DFT results

[a search for hops corrected in HSE06 (with a learned potential, which alone relaxed some or all structures)] Ag1 La1 O7 Ta2 (Imma), ion: O, by: vacancy, directions: 1 (remark: here with no correction for the supercell's size): HSE06 hybrid-functional diffusion barrier of oxygen vacancies along the easiest route = 2.46 eV
[DFT (r2SCAN)] Ba2 Hf1 O6 Pd1 (Fm-3m): volume per atom = 13.6 A^3/atom
[DFT (r2SCAN)] Hf5S8 (R-3m): K0 = 83 GPa
[r2SCANh] Mg15 Ni1 P32 Sn16 (P-4): mass per unit volume = 3.48 g/cc, ΔE vs. competing phases = 25 meV atom⁻¹
[DFT (r2SCAN)] Mg3CuAu9Zn7 (Pmmm): mass per unit volume = 12.41 g/cc, ΔE vs. competing phases = 12 meV atom⁻¹, atomisation energy per atom = 2.83 eV atom⁻¹, DOS(EF) = 0.23 per eV per atom
[HSE06, with the vacuum from r2SCAN+rVV10] F6 K1 Os1(11-20) surface (R-3): electron affinity χ of the lowest-energy surface calculated with HSE06 = 5.37 eV
[DFT (r2SCAN)] Al1 W3 (Pm-3n): heat of formation = -0.08 eV atom⁻¹
[DFT (r2SCAN)] Ge1 Se4 Si1 (I-4): mass per unit volume = 2.13 g/cc, ΔE vs. competing phases = 26 meV atom⁻¹, atomisation energy per atom = 3.50 eV atom⁻¹
[DFT (r2SCAN)] Mg3CdS4 (P-43m), (221) surface (remark: may be polar): E_surf = 0.87 J m⁻²
[DFT (r2SCAN)] Ag9 Li7 Pt2 Sn6 (P3m1): mass per unit volume = 8.42 g/cc, ΔE vs. competing phases = 31 meV atom⁻¹, atomisation energy per atom = 3.13 eV atom⁻¹, DOS(EF) = 0.25 per eV per atom
[DFT (r2SCAN)] Al1 Rh1(001) surface (Pnma): work function = 4.13 eV
[DFT (r2SCAN)] Ga4 Ge3 Pt3 (Im-3m): magnetic moment = 0.00 Bohr magnetons per atom